Computed values

Crystal & Space group & Case & Functional & Result \\
\hline
GeO2 & I41/amd & - & DFT (PBE) & lowest zone-center optical phonon frequency (negative if imaginary) 172.8 1/cm \\
ZrGeSiN4 & Pm & - & HSE06@PBE & calculated bandgap 3.14 eV \\
CSi$_{15}$ & Amm2, no. 38 & - & PET-OMAD-S (machine-learned potential) & bulk elastic modulus 93 GPa \\
As$_{3}$Ga$_{3}$H$_{2}$ & - & 2D form & DFT (PBEsol) & geometric thickness (center to center of the outermost atoms) 10.46 Å; unit cell dimension a 4.009 Å; mean first-shell distance at the As site 2.152 Å \\